DFT results

When CH3O/Rh(111) with 1.9 EtCp nm⁻² preadsorbed (1.57 nm² cell) is calculated with RPBE//rev-vdW-DF2 (remark: the same calculation in rev-vdW-DF2 missed its lab check on clean surfaces), the formation energy (against CH4(g), H2O(g) and H2(g)) is 2.04 eV.